a 5-atom Al cluster on bare RuO2(110)
functional: DFT-PBEsol
remark: the slab's magnetism may be an artefact; the same calculation in r2SCAN+rVV10 missed its lab check; reactions weren't searched for, so a lower one may exist
energy of a form that breaks surface bonds, relative to the lowest intact form: -4.46 eV

monoclinic HfO2 [P21/c], Sn on Hf's site next to interstitial Cu, charge -1, atom: Sn with 6 O at 2.09 to 2.68 Å and 1 Cu at 2.42 Å, part of the defect
functional: PBEsol ΔSCF on r2SCAN geometries
remark: such values missed their lab check, which had only other elements
core-level Sn 3d binding-energy shift (relative to Sn on Hf's site at charge 0): -1.90 eV

amorphous In2O3, O atom (bonded to 3 In at 2.07 to 2.11 Å), defect-free, quenched sample 5
functional: DFT (r2SCAN)
remark: such values missed their lab check; a learned potential made the glass
quadrupole coupling C_Q of ¹⁷O: 6.04 MHz
field-gradient asymmetry η: 0.24

monoclinic ZrO₂ [P2₁/c, #14], Va_O-Ti_Zr complex, charge +1, spin 1/2, on the O site with 3 Zr at a mean 2.09 Å, about C1 symmetry, nucleus: O with 1 Ti at 2.09 Å and 3 Zr at 2.16 to 2.30 Å, 2.09 Å from the atom with the most spin
functional: r2SCAN on HSE06 geometries
quadrupole coupling eQVzz/h of ¹⁷O: 1.21 MHz
net spin on the atom (in its Voronoi cell): 0.007 electrons

triclinic Ge₄SeS₃ [P1̄, #2], Cl_S defect, atomically ordered alloy, substitution at the 2i Wyckoff site, 3 neighbouring Ge atoms, average site–Ge distance 2.44 Å
functional: r2SCAN+rVV10 with HSE06 band edges
remark: this method missed its lab check
transition level above valence band (+1/-1): 1.31 eV
transition level below conduction band (+1/-1): 0.31 eV

the gas-phase oxidative addition Rh(Me-amd)(CO)2 + GeH4 → RhH(Me-amd)(GeH3)(CO)2, Me-amd: N,N'-dimethylacetamidinate
functional: r2SCAN-D4//ωB97X-D3(BJ)
remark: the same calculation in ωB97M-V missed its lab check on activation energies
activation enthalpy at 298 K (from separated reactants, singlet path): 33.4 kJ/mol

hydroxylated rutile SnO2(110), with 4.7 terminal OH and 4.7 bridging OH per nm², Ga atom (in CH3Ga; bonded to C, and to 4 O of the surface) of the adsorbed product of the step O-H* + O-GaMe2* → (O)2GaMe* + CH4 (earlier: GaMe3 binds at O-H and loses Me as CH4), coverage 0.78 per nm²
functional: r2SCAN ΔSCF on r2SCAN+rVV10 geometries
remark: not checked against measurements; the product may have lower forms
core-level Ga 2p3/2 binding-energy shift (relative to Ga bonded to 3 C in gaseous GaMe3): -0.04 eV
initial-state part of the Ga 2p3/2 shift (relative to Ga bonded to 3 C in gaseous GaMe3): 0.84 eV
final-state (screening) part of the Ga 2p3/2 shift (relative to Ga bonded to 3 C in gaseous GaMe3): -0.88 eV

amorphous In-Ga-Zn oxide (In:Ga:Zn = 10:1:1), O atom (of a hydroxyl; neighbours In at 2.14 Å (which has 5 O), In at 2.20 Å (6 O); H at 0.977 Å; 0.98 Å from the defect) at interstitial H (charge +1; as a hydroxyl; nearest metals In at 2.6 Å, Ga at 2.7 Å, In at 2.7 Å, In at 3.3 Å and In at 3.4 Å), 1 eV broadening, energy scale calibrated to ZnO's measured peak
functional: LAK with a full core hole on r2SCAN geometries
remark: not checked against measurements; a learned potential made the glass; includes a lasting rearrangement of the glass
peak cross-section of the O K-edge absorption (1st of 3 peaks): 1.35 Mb
peak cross-section of the O K-edge absorption (2nd of 3 peaks): 1.02 Mb
peak cross-section of the O K-edge absorption (3rd of 3 peaks): 0.35 Mb

amorphous In-Ga-Zn oxide (In:Ga:Zn = 3:2:1), In atom (bonded to 6 O; 3.63 Å from the defect) at interstitial H (charge -1; as H on metal; nearest metals In at 1.8 Å, Zn at 2.1 Å, Ga at 2.7 Å, Zn at 3.1 Å and Ga at 3.5 Å)
functional: HSE06 on r2SCAN geometries
remark: such values missed their lab check, which had only other elements; a learned potential made the glass; usually not the lowest form at this charge; the sign means little, as η is near 1
quadrupole coupling C_Q of ¹¹⁵In: 157 MHz

Ga3AlP4 [P-43m], interstitial Ru, an ordered alloy, in the growth that favours it most, with chemical potentials relative to the elements of -0.7 eV for Ru
functional: r2SCAN with HSE06 band edges
remark: a lower state may be missing; not checked against measurements
formation energy with Fermi level at valence band top (charge +2): 1.87 eV
formation energy with Fermi level at valence band top (charge +1): 2.50 eV
formation energy with Fermi level at valence band top (charge 0): 3.55 eV
formation energy with Fermi level at valence band top (charge -1): 5.46 eV
formation energy with Fermi level at valence band top (charge -2): 7.39 eV
formation energy with Fermi level in mid gap: 3.55 eV

GaAs (gallium arsenide), Ir_Ga defect, charge state +1, 1 unpaired electron
functional: hybrid DFT (HSE06)
remark: rough, as its electronic state depends on the k-points
distance from Ir to As (the 4 nearest As): 2.39 Å
stretching force constant between Ir and As (the 4 nearest As): 9.3 eV/Å²

gas-phase protolysis Ir(Me-amd)(CO)₂ + CH₃OH → Ir(CH₃O)(CO)₂ + HMe-amd, HMe-amd: N,N'-dimethylacetamidine, Me-amd: N,N'-dimethylacetamidinate
functional: ωB97M-V//ωB97X-D3(BJ)
remark: this method missed its lab check on transition metals' reaction enthalpies
reaction enthalpy at 298 K: 128.9 kJ/mol
Gibbs energy of reaction at 100 °C and 1 bar: 118.7 kJ/mol
Gibbs energy of reaction at 200 °C and 1 bar: 115.0 kJ/mol
Gibbs energy of reaction at 300 °C and 1 bar: 111.2 kJ/mol
Gibbs energy of reaction at 400 °C and 1 bar: 107.2 kJ/mol